First-principles data

r²SCAN predicts that BaPbLa2Ga2O8 in P21 has a bulk modulus B_0 of 96 GPa. r²SCAN predicts that ScCrBC in P63mc has a bulk modulus B_0 of 190 GPa. r²SCAN gives trigonal CaN₃Zr₂ in P-3m1, #164 a bulk modulus B_0 of 200 GPa. r²SCAN gives orthorhombic C₅Si₂ in Pna2₁, #33 a bulk modulus B_0 of 31 GPa.